First-principles data

Q: What does RPBE//rev-vdW-DF2 give for the reaction MoF6* + B* → MoF5* + BF* on Mo(321) precovered with 16.2 B per nm² (1.11 nm² cell) (remark: the search may have missed a lower arrangement of the layer)?
A: The ETS − EIS, with the reactants adsorbed separately as the initial state is 1.17 eV.

Task: estimate the rev-vdW-DF2 result for the reaction CH2CH2CO* + O* → CHCH2CO* + OH* on Ir(100) (remark: this method missed its lab check).
Answer: ETS − EIS, with the reactants adsorbed separately as the initial state 0.98 eV

Q: What does optB88-vdW//rev-vdW-DF2 give for the reaction Ru(cymene)(chd)* + O* → Ru(chd)* + cyclo[C(CH(CH3)2)CH(O)CHC(CH3)CHCH]* on Ru(0001) precovered with 5.0 O per nm² (1.59 nm² cell, chd: 1,3-cyclohexadiene, cymene: p-cymene) (remark: the same calculation in rev-vdW-DF2 missed its lab check on clean surfaces' barriers; only an estimate, as no saddle converged)?
A: The ETS − EIS, with the reactants adsorbed separately as the initial state is 1.79 eV.

Q: What does rev-vdW-DF2 give for the step HfF₄* + SiI₃* → HfF₃* + SiFI₃* on the Si-terminated (210) facet of HfSi (axes b < c < a) (remark: this method missed its lab check; an adsorbate has partly split; close to its periodic image, so may depend on the cell's size; a much lower path may exist; only an estimate, as no saddle converged; further bonds break past the saddle)?
A: The ETS − EIS, with the reactants adsorbed separately as the initial state is 2.45 eV.

Q: What does optB88-vdW//rev-vdW-DF2 give for *NH₂ + *O → *NH + *OH on the mixed Al/Ru-terminated RuAl(110) surface (remark: the same calculation in rev-vdW-DF2 missed its lab check)?
A: The ETS − EIS, with the reactants adsorbed separately as the initial state is 1.03 eV.

Q: What does RPBE//rev-vdW-DF2 give for the reaction Al(CH3CH(CH2)CH3)3Br* + ZrBr3* → Al(CH3CH(CH2)CH3)2Br* + Zr(CH3CH(CH2)CH3)Br3* on Al-terminated D023-ZrAl3(110)?
A: The ETS − EIS, with the reactants adsorbed separately as the initial state is 1.14 eV.

Q: What does optB88-vdW//rev-vdW-DF2 give for the reaction RhCl(PF₃)₂* + B* → Rh(PF₃)₂* + BCl* on Rh(111) precovered with 23.5 B per nm² (A = 1.57 nm²) (remark: the same calculation in rev-vdW-DF2 missed its lab check on clean surfaces' barriers; the surface itself rearranges; a bond is so stretched that an adsorbate may be little more than its pieces; the layer rearranges into a higher form than its reference, and a lower one may exist; it may split as it lands; the layer has a lower arrangement that the search missed; the barrier may be far too high, as the path may not begin at the reactant's lowest pose; the search may have missed a lower arrangement of the layer)?
A: The ETS − EIS, with the reactants adsorbed separately as the initial state is 1.44 eV.

Task: estimate the r2SCAN+rVV10//rev-vdW-DF2 result for the elementary reaction MoCl₄(ads) + SiH₃(ads) → MoCl₃(ads) + SiH₃Cl(ads) on Mo/Si-terminated tetr-MoSi₂(110) (remark: the same calculation in rev-vdW-DF2 missed its lab check).
Answer: ETS − EIS, with the reactants adsorbed separately as the initial state 0.82 eV